Calculated properties

[DFT (PBE)] BiRuO3 (R3c): lattice constant a = 5.796 Å, lattice constant c = 12.73 Å, density = 9.631 g/cm³, mean distance to the nearest neighbour = 2.129 Å, shortest distance from O to its first shell of neighbours = 2.067 Å, longest distance from O to its first shell of neighbours = 2.079 Å
[DFT (PBEsol)] Al8WTaTi2 (Imm2): lattice constant a = 3.884 Å, lattice constant b = 7.878 Å, lattice constant c = 12.11 Å, density = 6.063 g/cm³, mean distance to the nearest neighbour = 2.678 Å, shortest distance from Ta to its first shell of neighbours = 2.714 Å
[DFT (PBE)] FeMnBi2O6 (R3): lattice constant a = 5.575 Å, lattice constant c = 13.72 Å, density = 8.428 g/cm³, mean distance to the nearest neighbour = 2.044 Å
[DFT (PBE)] PtMnSe2 (P-3m1): lattice constant a = 3.930 Å, lattice constant c = 5.606 Å, density = 9.036 g/cm³, mean distance to the nearest neighbour = 2.659 Å